First-principles data

Compound	System	Functional	Remark	Distance from the attacked Zn to the leaving O [Å]	Distance from the attacked Zn to the molecule's attacking H [Å]	Distance from the molecule's attacking H to the transferred H [Å]	Distance from the leaving O to the transferred H [Å]
amorphous-phase InGaZnO$_4$	reaction Zn-O + H2 → Zn-H + H-O of one molecule with one Zn-O bond, at one 1.99 Å bond picked as typical, with the attacked Zn bonded to 4 O, and the leaving O to 3 Zn and 1 In at angles of 107°, 108° and 126° to the bond, with the molecule beside it, before it reacts	r²SCAN+rVV10	a learned potential made the glass	2.00	2.22	0.75	2.72